Computed values

C₆H₅Cl₂N (P2₁/c) by HSE06 => calculated least direct gap 4.54 eV, calculated band gap with spin-orbit coupling 4.46 eV